Calculated properties

Within r²SCAN+rVV10, a free-standing (011) slab of monoclinic (P21/c) HfO2 with 8 cation layers (O adatoms bound as peroxide, 1 per 37 Å² on each surface) (remark: not checked against measurements) is found to have a mean cation Bader charge in cation layer 1 (counted from the surface, mean of both faces) of 2.59 e, a mean cation Bader charge in cation layer 2 (counted from the surface, mean of both faces) of 2.63 e, a mean cation Bader charge in cation layer 3 (counted from the surface, mean of both faces) of 2.65 e and a mean cation Bader charge in cation layer 4 (counted from the surface, mean of both faces) of 2.65 e.

an adlayer of TaCp on Al-terminated Al3Ta(110) (in-plane cell area 1.86 nm²) was studied in RPBE//rev-vdW-DF2 (remark: not checked against measurements; lies above a mixture of thinner and denser layers in rev-vdW-DF2), where its mean formation energy per adsorbate (1.6 per nm², against Ta(s), CH4(g) and H2(g)) equals 5.90 eV and its mean formation energy per adsorbate (2.2 per nm², against Ta(s), CH4(g) and H2(g)) equals 6.03 eV.

Within RPBE//r²SCAN+rVV10, the reaction SiH3* + H* → SiH2* + H2(g) (elimination from an adsorbed fragment; the group's H leaves with the other site's H) at the two atoms of one dimer (Ge-SiH3 and Ge-H) on hydrogen-passivated (2×1) reconstruction of the silicon (001) surface, outside the reaction site (A = 2.36 nm² per surface cell) (remark: not checked against measurements; a structure isn't fully relaxed; its electronic state is in doubt; the path's product lies well above the lowest) is found to have a reaction energy (to the adsorbed products, before desorption) of 2.14 eV and a desorption energy of the gaseous product of -0.03 eV.

Within r2SCAN, a H interstitial defect (H(i)) in 4H-silicon carbide (in the lowest-energy configuration along its migration path) (remark: a rival form or path lies close; not checked against measurements) is found to have a lowest principal value of the elastic dipole (positive if it expands the crystal) (charge +1, Fermi level at the valence band top) of -0.1 eV, a middle principal value of the elastic dipole (positive if it expands the crystal) (charge +1, Fermi level at the valence band top) of 1.8 eV and a highest principal value of the elastic dipole (positive if it expands the crystal) (charge +1, Fermi level at the valence band top) of 7.2 eV.

magnesium-doped Hf0.5Zr0.5O2 in the polar Pca2_1 phase, Mg on 3.12% of cation sites with compensating V_O on 1.56% of O sites ((111)-oriented film at +1% epitaxial strain, biaxial, one Zr16Hf15MgO63 special quasirandom structure, uniform switching through the Pbcm phase, oxygen ions passing through the cation planes) was studied in r2SCAN (remark: the same calculation in r2SCAN+rVV10 missed its lab check; real films switch at far lower fields), where its intrinsic coercive field from the path's steepest slope (forward) equals 17.2 MV/cm and its intrinsic coercive field from the path's steepest slope (backward) equals 16.4 MV/cm.

Within LAK on r²SCAN geometries, an O atom (bonded to 1 Ga and 3 Zn at 1.83 to 2.10 Å) in amorphous Ga-Zn oxide (Ga:Zn = 1:5) (defect-free, quenched sample 2) (remark: such values missed their lab check; a learned potential made the glass) is found to have a quadrupole coupling C_Q of ¹⁷O of -2.31 MHz.

Within ωB97M-V//ωB97X-D3(BJ), the gas-phase dissociation BaMe2⁺ → BaMe + CH3⁺ (remark: not checked against measurements) is found to have a dissociation energy at 0 K of 5.59 eV.

HN(CH3)2_ads → N(CH3)2_ads + H_ads on silicon-terminated Mo3Si(110) was studied in harmonic transition-state theory on optB88-vdW//rev-vdW-DF2 (remark: the same calculation in rev-vdW-DF2 missed its lab check on barriers), where its log10 of the forward rate constant in s⁻¹ (200 °C) equals 2.9, its log10 of the forward rate constant in s⁻¹ (300 °C) equals 4.7, its log10 of the forward rate constant in s⁻¹ (400 °C) equals 6.0, its log10 of the backward rate constant in s⁻¹ (300 °C, per site at unit coverages) equals 6.2 and its log10 of the reaction probability per collision from the gas (300 °C) equals -2.4.